Calculated properties

compound	space group	system	theory	remark	result
Ni3Al	Pm-3m	Cu3Au-type (L1_2), tensile loading in the [110] direction, zero transverse and shear stresses	GGA-PBEsol	-	magnetic moment per 4-atom cell at 10% tensile strain 0.00 μB
vacuum-separated ZrO2 (111) slab containing 2 cation layers and constructed from the monoclinic structure (space group P21/c)	-	each face losing 4 O per 49 Å² and gaining 2 F for every O lost	r2SCAN+rVV10	not checked against measurements; it may have no barrier to the lower form; only metastable	relative energy (vs. this slab's lowest-energy structure found) 39 meV per cation
aqueous reaction of water with the SiGe model cluster Ge(SiH3)(OH)2-SiH3 that breaks the Ge–Si bond	-	pure water, 6 explicit water molecules added, direct reaction, no adduct formed	ωB97M-V/C-PCM//B3LYP-D4	this method missed its lab check	G(reactant complex) − G(separated reactants) at 25 °C 6.5 kJ/mol; G(TS1) − G(separated reactants) at 25 °C (forming Ge–O and breaking Ge–Si with H transfer) 157.2 kJ/mol; relative Gibbs energy ΔG of the intermediate (bond cleaved, incoming group bound to the central atom, 25 °C, separated reactants as zero) 149.6 kJ/mol; relative Gibbs energy of the post-reaction complex (25 °C, separated reactants as zero) -18.5 kJ/mol
gas-phase dissociation TiCl4(py)⁻ → TiCl4⁻ + pyridine	-	py: pyridine	ωB97M-V//ωB97X-D3(BJ)	not checked against measurements; far from the other functionals	dissociation energy (T = 0 K) 0.37 eV
Ge(100)-(2×1), with one H on each dimer atom, after adsorbing 2.3 HCl per nm²	-	removal of one surface atom as GeCl2(g), 1.28 nm² cell	HSE06//r2SCAN+rVV10	not checked against measurements; a rebuilt layer, which a real surface needn't reach; an upper bound	E_rem, lowest value among the sites found, any ligands sourced from the surface 2.23 eV
N_O defect in a-Ga-Zn-O (Ga/Zn = 1/1)	-	on a threefold-coordinated O site with Ga (1.85, 1.89 Å) and Zn (1.97 Å) neighbors in the pristine host	HISS	a learned potential made the glass; not checked against measurements, and a related check on crystals missed; one site in one model; includes a lasting rearrangement of the glass	energy of the oxygen vacancy filling reaction with half a molecule of N2 (defect charge 0 unfilled and -1 filled, Fermi level at the conduction band minimum, negative if favoured) -1.48 eV; energy of the oxygen vacancy filling reaction with half a molecule of N2 (defect charge +2 unfilled and -1 filled, Fermi level at the conduction band minimum, negative if favoured) -2.27 eV
metathesis reaction SnCl2 + Al(C2H5)3 → Sn(C2H5)Cl + Al(C2H5)2Cl in the gas phase	-	-	transition-state theory with Eckart tunneling on ωB97M-V//ωB97X-D3(BJ)	not checked against measurements; in ωB97M-V at 300 °C it's limited by collisions, so only an upper bound; overstated, as the saddle lies below the reactants	common logarithm of the limiting high-pressure reaction probability per collision at 100 °C 0.0; common logarithm of the limiting high-pressure reaction probability per collision at 200 °C 0.0; common logarithm of the limiting high-pressure reaction probability per collision at 300 °C -0.3; common logarithm of the limiting high-pressure reaction probability per collision at 400 °C -1.0
alpha-Al2O3	R-3c	carbon–fluorine complex (C_Al–F_O), charge +3, spin 1/2, about C1 symmetry, nucleus: Al with 6 O at 1.83 to 2.00 Å, 1.88 Å from the atom with the most spin	HSE	the isotropic part lacks core polarization	principal ²⁷Al hyperfine coupling of smallest magnitude -23.1 MHz; principal ²⁷Al hyperfine coupling of second-largest magnitude -25.9 MHz; ²⁷Al principal hyperfine constant Aii (largest in magnitude) -26.4 MHz
gaseous MoH(CO)	-	name: carbonylhydridomolybdenum	binary-encounter-Bethe (BEB) theory on G0W0 levels//ωB97X-D3(BJ)	not checked against measurements	total ionisation cross section σ_ion for 70 eV electrons 9.86 Å²; total ionisation cross section σ_ion for 100 eV electrons 9.52 Å²; total ionisation cross section σ_ion for 200 eV electrons 7.58 Å²; total ionisation cross section σ_ion for 500 eV electrons 4.49 Å²; total ionisation cross section σ_ion for 1000 eV electrons 2.74 Å²
atomic I adsorbed on Si-terminated NiSi2(111) precovered with 15.6 Ni per nm²	-	1.15 nm² cell	RPBE//rev-vdW-DF2	the same calculation in rev-vdW-DF2 missed its lab check on clean surfaces	adsorption energy, with more negative values meaning stronger binding -2.31 eV; ΔE_ads relative to the clean surface (positive = weaker adsorption) -0.25 eV
hexagonal GaN	-	niobium substitutional on gallium (Nb_Ga), global-minimum configuration found for each charge state	HSEsol	not checked against measurements	transition level ε(+/0) measured from the VBM 3.07 eV; rate of change with pressure of ET − EV for the (+1/0) level 5 meV/GPa; d[EC − ε(+1/0)]/dP 32 meV/GPa
AlH3(N(CH3)3) adsorbed on Al/Cu-terminated θ-CuAl2(101)	-	-	rev-vdW-DF2	a bond is so stretched that an adsorbate may be little more than its pieces	smallest bond length between Al of the adsorbate and Cu of the surface 2.48 angstrom; shortest Al_ads–Al_surf distance 2.82 angstrom; smallest bond length between H of the adsorbate and Al of the surface 1.76 angstrom; internal Al-N bond length of the adsorbate 2.09 angstrom; internal C-N bond length of the adsorbate 1.48 angstrom; longest Al-H bond length in the adsorbate 1.75 angstrom
clean Mo(110)	-	surface Mo atom (bonded to H and 10 Mo, and to Si of the adsorbate; level with the adsorbate-free surface's top heavy atom; one of 3 alike) beside reacted SiH3(NMe2) (split into C2H6NSi (on Mo) and 3 × H (on Mo)), adsorbate coverage of 0.89 per nm²	r2SCAN on r2SCAN+rVV10 geometries	other products may be lower	ground-state QTAIM charge of Mo 0.11 e; Bader charge on core-ionised Mo, counting the hole's positive charge -0.38 e; full span of initial-state Mo 3d5/2 XPS shifts within the set of like atoms (highest − lowest) 0.15 eV
4H-SiC	P63mc	Mg on Si's site next to N on C's site, 4H polytype, charge 0, spin 1/2, on the hexagonal site of C and the quasi-cubic site of Si, about C1 symmetry, nucleus: Si with 4 C at 1.85 to 1.89 Å, 1.85 Å from the atom with the most spin	HSE	the isotropic part lacks core polarization	²⁹Si a_iso 29.4 MHz; anisotropic ²⁹Si hyperfine constant b (A∥ = a + 2b) 0.44 MHz
bare Ir(111)	-	C atom (bonded to H and 2 C, and to Ir of the surface; C-C 1.45 to 1.50 Å, C-surface Ir 2.18 Å) of intact adsorbed Ir(acac)3, coverage 0.63 per nm²	r2SCAN+rVV10	-	carbon–hydrogen bond length 1.10 angstrom; height relative to the topmost heavy atom of the surface before adsorption 2.1 angstrom
pristine monoclinic HfO2(001)	-	O atom (bonded to C, and to 2 Hf of the surface) of intact adsorbed CoCp(CO)2, adsorbate coverage of 0.95 per nm²	r2SCAN on r2SCAN+rVV10 geometries	the surface is metastable, as it has a lower form; a bond of the surface opens	ground-state QTAIM charge of O -1.27 e
one-electron reduction of aqueous [WF5(OH)] to [WF5(OH)]⁻	-	-	ωB97M-V/C-PCM//B3LYP-D4 with no outer waters and a literature proton hydration energy	the same calculation in ωB97M-V/SMD missed its lab check	standard reduction potential vs. SHE 0.76 V
elementary step HCOOH* → COOH* + H* on PF3-covered Rh(111) with 3.0 preadsorbed PF3 per nm²	-	supercell area of 1.01 nm²	optB88-vdW//rev-vdW-DF2	the same calculation in rev-vdW-DF2 missed its lab check on clean surfaces' barriers; the clean surface's value is doubtful	ΔΔE_TS (covered − clean, each vs. gas phase) -0.14 eV
amorphous In-Zn oxide (In:Zn = 5:1)	-	O atom (neighbours In at 2.00 Å (which has 4 O), In at 2.03 Å (5 O), In at 2.19 Å (5 O); 3.04 Å from the defect) at an O vacancy (charge +2; the missing O was bonded to 1 In and 2 Zn; nearest metals In at 2.4 Å, Zn at 2.4 Å, Zn at 2.7 Å, In at 3.6 Å and In at 3.7 Å), 1 eV broadening, energy scale calibrated to ZnO's measured peak	LAK with a full core hole on r2SCAN geometries	such values missed their lab check; a learned potential made the glass	oxygen K-edge XAS onset (0.25 Mb cross-section threshold) 530.29 eV; O K-edge XAS centroid (528–548 eV) 538.25 eV; O K-edge NEXAFS peak position (1st of 3) 534.0 eV; energy of the 2nd of 3 peaks in the O K-edge XANES 540.5 eV; position of the 3rd of 3 oxygen K-edge X-ray absorption peaks 545.5 eV
K-doped m-Hf0.5Zr0.5O2 (P21/c), 6.25 cat% K, with 4.69% compensating O vacancies	-	fully relaxed, single Hf15Zr15K2O61 SQS	r2SCAN+rVV10	-	volumetric mass density 7.566 g/cm³; effective polar phonon frequency ω_eff 340 cm⁻¹
substitutional N on the O site near the interface of SiO2 on the polar faces of GaN	-	2.0 Å into amorphous SiO2 from interface 2 (N face, (000-1), of GaN against SiO2), site bonded to 1 Ga + 1 Si	HSE	one site in one model; this method missed its lab check	effective Hubbard correlation energy U of the defect at charge +1 0.79 eV; effective Hubbard correlation energy U of the defect at charge 0 0.45 eV
amorphous In-Zn oxide (In:Zn = 2:1)	-	In atom (bonded to 6 O at 2.12 to 2.47 Å), defect-free, quenched sample 8	r2SCAN with semicore states	such values missed their lab check, which had only other elements; a learned potential made the glass	¹¹⁵In NQCC (C_Q) 307 MHz
gas-phase dissociative ionization e⁻ + Co(CO)(NO)(py) → Co(CO)(py) + NO⁺ + 2 e⁻	-	py: pyridine	r2SCAN-D4//ωB97X-D3(BJ)	not checked against measurements	thermochemical threshold Eth(0 K) 11.83 eV
C interstitial near the Al2O3/4H-SiC(0001) interface	-	0.7 Å into the amorphous Al2O3 from interface 1, the Si face, (0001), of 4H-SiC against Al2O3, bonded to 1 C + 3 Si at charge +2, bonded to 4 Si at charge -2	HSE	one site in one model; a metastable level; includes a wider rearrangement of the stack; the defect moves or rebonds away from this site; its depth differs with its charge; this method missed its lab check; includes rebonding	vertical charge transition level (charge +1 to 0) above the valence-band maximum of 4H-SiC 3.17 eV; relaxation energy after the vertical transition from charge +1 to 0 2.08 eV; vertical charge transition level (charge 0 to +1) above the valence-band maximum of 4H-SiC -0.21 eV; relaxation energy after the vertical transition from charge 0 to +1 1.30 eV; mass-weighted atomic displacement on charge capture or emission, ΔQ (+1/0) 20.0 amu^½ Å
zircon-type ZrSiO4	-	interstitial fluorine (F_i)	DD-RSH-CAM	a lower state may be missing; this method missed its lab check	transition level ε(+/−) measured from the VBM 3.38 eV; transition level ε(+/−) measured down from the CBM 4.62 eV
initially bare TiN(100), then modified (N replaced by 2 O: 1.4 per nm²)	-	recoil ejection of TiO2 from the surface, kick along the outward normal to the group TiO2 as a whole with ligands that it shared with its neighbours, which has 4 Ti-N and 4 O-Ti bonds to the surface and whose Ti lies 1.65 Å below the highest atom, 0.71 nm² cell at 0 K, one trajectory after a recoil of 13.15 eV	r2SCAN molecular dynamics	-	atomic-sphere magnetic moment of the TiO2 group at t = 97.62 fs 0.65 μB; atomic-sphere magnetic moment of the TiO2 group at t = 122.35 fs 0.34 μB; atomic-sphere magnetic moment of the TiO2 group at t = 151.57 fs 0.17 μB
sixfold-coordinated site on GaF3(01-12)	-	ligand transfer F* + TiCl4 → Cl* + TiFCl3, which hands Cl to a top Ga atom (originally bonded to 6 F), 2.01 nm² supercell	ωB97M-V//r2SCAN+rVV10	r2SCAN+rVV10 missed its lab check on barriers; a higher saddle may lie on the way; the saddle covers only part of the step; the saddle may be that of another motion	forward activation barrier starting from the adsorbed reactant 0.81 eV; transition state energy with respect to the separated reactants -0.76 eV; reverse barrier from the adsorbed products 0.15 eV
ordered Hf0.5Zr0.5O2	Pc	sulfur substitutional on oxygen (S_O), C1-symmetry defect of charge -1 at a 3-fold coordinated oxygen site, polar orthorhombic structure with alternating (001) layers of hafnium and zirconium	PBEsol at r2SCAN's lattice	-	average distance between the defect S atom and 2 neighboring Zr atoms 2.392 angstrom
H-covered diamond(110)	-	reaction H(g) + H* → H2(g) (abstraction by a radical) at a surface C atom, 1.07 nm² cell	RPBE//r2SCAN+rVV10	not checked against measurements	adsorption energy before reaction, E(adsorbed) − E(separated) 0.08 eV; reaction energy with both reactants and products at infinite separation -0.57 eV; E(adsorbed products) − E(separated reactants), before desorption -0.55 eV; desorption energy of the gaseous product -0.02 eV
Zn- and Mo-codoped o-ZrO2 (Pca2₁), Zn at 6.25% and Mo at 6.25% of the cation sublattice	-	0 GPa, one Zr28Zn2Mo2O64 quasirandom supercell, spatially uniform +P to −P switching, cross-plane oxygen motion through Pbcm	HSE06 on r2SCAN+rVV10 geometries	not checked against measurements	transition-state energy for polarization switching, relative to the initial polar state 139.0 meV per formula unit
adsorbed SiHI2 on Si-terminated Mo3Si(110) carrying 5.9 pre-adsorbed I per nm²	-	supercell area of 1.35 nm²	RPBE//rev-vdW-DF2	the same calculation in rev-vdW-DF2 missed its lab check on clean surfaces; the layer rearranges into a higher form than its reference, and a lower one may exist	formation energy w.r.t. HI(g) + SiH4(g) + H2(g) 0.65 eV
amorphous In-Ga-Zn oxide (In:Ga:Zn = 1:4:1)	-	O atom (bonded to 1 In and 2 Ga; 2.71 Å from the defect) at interstitial H (charge -1; as H on metal; nearest metals In at 1.8 Å, Ga at 2.2 Å, Ga at 2.5 Å, Ga at 2.7 Å and In at 2.8 Å)	r²SCAN	such values missed their lab check; a learned potential made the glass; usually not the lowest form at this charge; includes a lasting rearrangement of the glass; the sign means little, as η is near 1	nuclear quadrupole coupling constant C_Q of ¹⁷O 5.98 MHz; asymmetry parameter η of the electric field gradient tensor 0.91